Computed values

Q: What does r²SCAN give for plutonium rhodium boride (PuRhB$_{4}$) (Pbam)?
A: The formation energy is -0.58 eV per atom.

Q: What does r²SCAN give for TaNiP (Pnma)?
A: The volume is 12.7 Å³ per atom.

Task: estimate the r²SCAN+rVV10 result for the (10-1) surface of Hf15SiO32 (P1).
Answer: surface energy 1.62 J/m²

Task: estimate the the RPA on formation and cohesion (on r²SCAN's orbitals) result for magnesium beryllium telluride (MgBeTe$_{2}$) (I-42d).
Answer: cohesive energy by the RPA 3.04 eV per atom and formation energy by the RPA -0.80 eV per atom

Q: What does HSE give for platinum tin telluride (PtSnTe) (P2$_{1}$3)?
A: The calculated least direct gap is 0.55 eV, the density is 10.64 g/cm³ and the energy above competing phases is 14 meV/atom.

Q: What does r²SCAN+U give for Na$_{2}$Cu$_{5}$Si$_{4}$O$_{14}$ (P-1)?
A: The largest atomic moment is 0.72 μB, the magnetisation is 0.00 T and the lead of parallel spins over the best other order is -7 meV per magnetic atom.

Task: estimate the diffusion Monte Carlo on cohesion (with LDA's fixed nodes) result for X2-Sc$_{2}$SiO$_{5}$.
Answer: cohesive energy by diffusion Monte Carlo 6.87 eV per atom

Q: What does HSE give for alpha'-Sr$_{2}$SiO$_{4}$?
A: The calculated least direct gap is 6.24 eV.